Computed values

## diamond(111), with one H on each top C atom, after adsorbing 6.8 HF per nm², 0.88 nm² cell
RPBE//r2SCAN+rVV10 results
remark: a rebuilt layer, which a real surface needn't reach; r2SCAN+rVV10 missed its lab check on level shifts
ΔE_vac vs. the unmodified surface (referenced to the potential deep in the slab): 0.91 eV

## interstitial H near the interface of amorphous HfO2 on amorphous SiO2, 1.8 Å into the amorphous HfO2 from interface 1, bonded to 1 O at charge +1, bonded to 2 Hf at charge -1
HSE06 hybrid DFT results
remark: one site in one model; the H stays a proton, with its electrons on the stack's own atoms; this method missed its lab check
Fermi-contact term A_iso for Hf-177, atom of highest spin density, q = 0: 156.8 MHz

## aqueous conversion of [Bi(C6H4O2)(OH)(H2O)2] (square pyramidal, singlet, ligand bound by 2 phenolic O) to [Bi(C6H4O2)(OH)(H2O)3] (octahedral, singlet, ligand bound by 2 phenolic O), balanced by liquid water; ligand, in any protonation state: catecholate
ωB97M-V/SMD//B3LYP-D4 with 12 explicit outer waters and a learned potential's vibrations results
remark: not checked against measurements; unsure by about 10 kJ/mol
standard Gibbs energy change at 25 °C: 9.0 kJ/mol

## cubic Ag in Fm-3m, No. 225, Ca_Ag center
r2SCAN meta-GGA results
remark: not checked against measurements
dissolution energy of Ca, referenced to bulk Ca: -0.45 eV

## O diffusion along the (11-24)[1-100] symmetric tilt grain boundary in hcp Ru
RPBE results
remark: the same calculation in r2SCAN missed its lab check
activation energy for diffusion along [1-100] (including any defect formation energy): 1.15 eV
activation energy for diffusion along [22-4-3] (including any defect formation energy): 1.14 eV
minimum activation energy over directions, referenced to bulk diffusion: 0.16 eV
activation enthalpy of s·δ·Dgb relative to volume diffusion, lowest-energy direction: -1.66 eV

## HfZrO4 in Pc, La on Hf's site next to La on Zr's site, polar orthorhombic phase, Hf and Zr in alternate (001) planes, charge -1, spin 1/2, about C1 symmetry, nucleus: La with 8 O at 2.22 to 3.00 Å, part of the defect, 6.36 Å from the atom with the most spin
r2SCAN on HSE06 geometries results
remark: this charge is never the stable one; the defect's images may have set the spin's place
∫(ρ↑ − ρ↓) dV over the atom's Voronoi cell: 0.000 electrons

## 4H-SiC in P63mc, Al on Si's site next to F on C's site, 4H polytype, charge 0, on the C site with 4 Si at 1.89 Å and the Si site with 4 C at 1.89 to 1.90 Å
r2SCAN meta-GGA results
avg. Bader charge (2 C sites, 3.2 Å from defect center): -2.67 e
avg. Bader charge (2 Si sites, 3.6 Å from defect center): 2.73 e
Bader atomic charge at a single Si site (distance to defect centre: 3.8 Å): 2.74 e
Bader atomic charge at a single C site (distance to defect centre: 3.9 Å): -2.73 e
Bader atomic charge at a single Si site (distance to defect centre: 5.4 Å): 2.71 e

## amorphous In-Ga-Zn oxide (In:Ga:Zn = 10:1:1), O atom (bonded to 2 In and 1 Zn; 3.41 Å from the defect) at interstitial H (charge -1; as H on metal; nearest metals In at 1.8 Å, In at 2.6 Å, In at 2.9 Å, In at 3.0 Å and In at 3.1 Å)
r2SCAN meta-GGA results
remark: such values missed their lab check; a learned potential made the glass; the structure isn't a minimum in HSE06; usually not the lowest form at this charge
¹⁷O quadrupolar coupling constant C_Q: -3.14 MHz
quadrupole asymmetry parameter η: 0.88

## thermal TiSi2 ALD with TiF4 in the first half-cycle and SiH3Cl in the second, on the Si termination of C49-TiSi2(021) (a < c < b), doses: 10 Pa for 2 s then 100 Pa for 10 s, with 5 s purges
a mean-field microkinetic model on r2SCAN+rVV10//rev-vdW-DF2 (worse than guessing on published processes) results
remark: this model missed its lab check; some by-products' volatility is assumed; saturation is unsure, as dense layers rebuild the surface; self-limited growth; the amount may depend on the film's assumed reach
net Si GPC at 300 °C: 10 atoms/nm²
net Ti GPC at 300 °C: 5.1 atoms/nm²

## reaction Al(acac)Cl* → Al(acac)* + Cl* on Al/Cu-terminated η2-CuAl(001) (axes b < c < a), acac: acetylacetonate
RPBE//rev-vdW-DF2 results
transition-state energy relative to the adsorbed reactant: 0.86 eV

## amorphous In2O3, O atom (bonded to 4 In; 2.70 Å from the defect) at interstitial H (charge +1; as a hydroxyl; nearest metals In at 2.6 Å, In at 2.6 Å, In at 2.6 Å, In at 2.7 Å and In at 2.8 Å)
HSE06 on r2SCAN geometries results
remark: such values missed their lab check; a learned potential made the glass
¹⁷O quadrupolar coupling constant C_Q: -3.80 MHz

## luzonite-type Ga0.75Al0.25As, Pd_Al center, an ordered alloy, in the growth that favours it most, with chemical potentials relative to the elements of -0.75 eV for Pd and -1.11 eV for Al
r2SCAN with HSE06 band edges results
remark: not checked against measurements
E_form at the VBM (q = +2): 1.79 eV
E_form at the VBM (q = +1): 1.81 eV
E_form at the VBM (q = 0): 2.11 eV
E_form at the VBM (q = -1): 2.85 eV
E_form at the VBM (q = -2): 4.11 eV
E_form at the VBM (q = -3): 5.82 eV

## F⁻-induced Si–N bond scission in SiF3-NHSiH3 (a cluster representing silicon nitride) in water, 2 further explicit waters, etchant at 1 mol/L, associative path
LC-ωPBE-D3(BJ)/SMD//B3LYP-D4 results
remark: this method missed its lab check
Gibbs energy change ΔG for forming the prereaction complex from the separated reactants at 25 °C: 17.7 kJ/mol
first transition-state free energy referenced to the reactants at infinite separation (silicon–fluorine bond formation, 25 °C): 19.7 kJ/mol
G(first intermediate, adduct) − G(separated reactants) at 25 °C: -42.2 kJ/mol
relative Gibbs energy of the adduct INT2 (25 °C, separated reactants as zero): -5.3 kJ/mol
ΔG‡ of TS3 (step with 2 H transfers) with respect to the separated reactants at 25 °C: 2.6 kJ/mol
Gibbs free energy of the third intermediate (adduct) relative to the separated reactants at 25 °C: -64.5 kJ/mol

## α-cristobalite SiO2(101) with 4.9 single silanols per nm², etch step (*CH2)2(*O)SiF + HF(g) + NH3(g) → (*CH2)2SiF2 + *OH + NH3(g) (HF breaking the Si-O back bond, with NH3 as the proton's relay; CH2 in place of two of the site's O neighbours), 1.63 nm² cell
transition-state theory on r2SCAN+rVV10 results
remark: this method missed its lab check on barriers
log10(k/s⁻¹) for barrier crossing from the adsorbed state at 25 °C: -18.5
log10(k/s⁻¹) for barrier crossing from the adsorbed state at 250 °C: -6.1
log10(k/s⁻¹) for barrier crossing from the adsorbed state at 600 °C: 0.5

## a-GaZnO (Ga:Zn = 5:1), Ga atom (bonded to 4 O; to 5 O without the defect; 2.12 Å from the defect) at an O vacancy with one H 3.9 Å away (charge +1; as H on metal; the missing O was bonded to 3 Ga; the metals nearest to the vacant site are Ga at 1.8 Å, Ga at 2.1 Å, Ga at 2.4 Å, Ga at 2.9 Å and Ga at 3.2 Å)
r2SCAN meta-GGA results
remark: such values missed their lab check; a learned potential made the glass
⁷¹Ga quadrupolar coupling constant C_Q: 29.1 MHz
quadrupole asymmetry parameter η: 0.29

## a-In–Ga–Zn–O with cation ratio In:Ga:Zn = 1:3:6, O atom (bonded to 1 Ga and 3 Zn; 3.83 Å from the defect) at interstitial H (charge +1; as a hydroxyl; nearest metals Zn at 2.3 Å, Zn at 2.4 Å, Zn at 2.5 Å, Ga at 2.8 Å and Zn at 2.8 Å)
r2SCAN meta-GGA results
remark: not checked against measurements; a learned potential made the glass; without the cell's charged background, about 0.2 eV higher per unit of positive charge; with the core hole its sign may differ
initial-state oxygen 1s core-electron binding energy minus its mean value in the film without defects: 0.69 eV
initial-state contribution to the O 1s binding energy shift, referenced to the same atom with no defect present: 0.09 eV

## BAs (F-43m) with Zn replacing 1.56% of the B atoms (5.7×10²⁰ cm⁻³), periodically doped with neutral impurities, r2SCAN cell parameters from before doping, excluding SOC
LAK on r2SCAN geometries results
remark: not checked against measurements
E_VBM − EF of the pure host at equal hole concentration with a homogeneous compensating background charge: 0.249 eV

## the product complex of the gas-phase protolysis Ti(N(CH3)2)2Cl2 + N2H4 → Ti(N(CH3)2)(NH2NH)Cl2 + HN(CH3)2, singlet
PBE0-D3(BJ)//ωB97X-D3(BJ) results
remark: not checked against measurements
enthalpy relative to the separated reactants at 298 K: -73.1 kJ/mol

## monoclinic (P21/c) ZrO2 with Ce on 6.25% of the cation sites, clamped to the polar phase's (001) plane at +2% biaxial strain, in its own lowest orientation, one quasi-random Zr30Ce2O64 cell
HSE06 on r2SCAN+rVV10 geometries results
remark: not checked against measurements
highest occupied energy level vs. that of the ferroelectric Pca2_1 film, aligned on the anions: 0.02 eV
CBO with respect to the polar Pca21 film, aligned at the anions: 0.26 eV

## CuAu-I ordered In0.5Ga0.5As in P-4m2, No. 115, Rh_Ga center, net spin 1 μB at charge +1 and 2 μB at charge 0
HISS results
remark: the spin is unsure; from an extrapolated curve; such values missed their lab check
ΔE_rel at q = +1, initial geometry q = 0: 0.16 eV
Huang–Rhys factor for lattice relaxation after the charge-state change 0 → +1, evaluated in charge state +1: 12

## AlH3(N(CH3)3) adsorbed on Al-terminated Al3Ta(110) precovered with 7.2 Br per nm², 1.4 nm² cell
rev-vdW-DF2 results
remark: the surface itself rearranges; the layer has a lower arrangement that the search missed; may include a further rebuilding of the surface
net Bader charge of the adsorbate: 0.02 e
change in surface work function after adsorption: -1.02 eV
maximum harmonic vibrational wavenumber of the adsorbate: 3060 cm⁻¹

## wurtzite ZnO, (Li_i–Ag_Zn) defect complex, in its lowest form at each charge
DD-r2SCAN results
remark: not checked against measurements
V_rel (q = 0): 11.5 Å³
slope of the defect formation energy versus biaxial strain in the (001) plane (tensile positive) for charge state 0: -91 meV/%
minimum ∂E_form/∂ε over orientations, uniaxial tension along [100] with lateral relaxation, charge state 0: -32 meV/%
strain derivative of the defect formation energy for uniaxial stress along [100] (tensile strain positive), charge state 0, maximum over defect orientations: -21 meV/%

## reaction Ru(acac)2(CO)2* → Ru(acac)(CO)2* + acac* on Al-terminated RuAl(100) precovered with 11.2 H per nm², 1.61 nm² cell, acac: acetylacetonate
harmonic transition-state theory on r2SCAN+rVV10//rev-vdW-DF2 results
remark: the same calculation in rev-vdW-DF2 missed its lab check on clean surfaces' barriers; any barrier to entering the layer is left out; the saddle is mainly another motion than the bond's breaking; may be too fast, as any rise to the separated fragments isn't counted
common logarithm of the reaction probability per surface collision from the gas phase at 300 °C, layer blocking not included: 0.0

## amorphous Ga-Zn oxide (Ga:Zn = 2:1), Ga atom (neighbours O at 1.83, 1.83 and 1.94 Å; H at 1.60 Å; nearest metal Zn at 2.80 Å; 1.6 Å from the defect) at an O vacancy holding one H (charge +1; as H on metal; the missing O was bonded to 2 Ga and 2 Zn; nearest metals Ga at 2.2 Å, Zn at 2.4 Å, Ga at 2.4 Å, Zn at 2.6 Å and Ga at 3.5 Å)
HSE06 ΔSCF on r2SCAN geometries results
remark: not checked against measurements; a learned potential made the glass; without the cell's charged background, about 0.2 eV higher per unit of positive charge
Ga 2p BE shift vs. mean Ga BE of the defect-free film: -0.02 eV